When a Ga atom (neighbours O at 1.82, 1.85 and 1.87 Å; nearest metal Zn at 3.04 Å; 1.8 Å from the defect) with the most spin in its sphere at an O vacancy (charge +1; the missing O was bonded to 1 In and 2 Ga; nearest metals Ga at 1.8 Å, Ga at 2.0 Å, In at 2.5 Å, In at 3.2 Å and Ga at 3.7 Å) in amorphous InGaZnO4 quenched at 3 K/ps is calculated with HSE06 on r2SCAN geometries (remark: not checked against measurements; a learned potential made the glass; this method's Ga and In couplings were 30 to 70% too small in two measured radicals; the isotropic part lacks core polarization; this form is never the stable one in HSE06), the A_iso(⁶⁹Ga) is 998 MHz, the gallium-69 principal hyperfine value of least magnitude is 942 MHz, the ⁶⁹Ga hyperfine tensor eigenvalue of second-largest magnitude is 944 MHz and the largest-magnitude ⁶⁹Ga A-tensor principal component is 1108 MHz.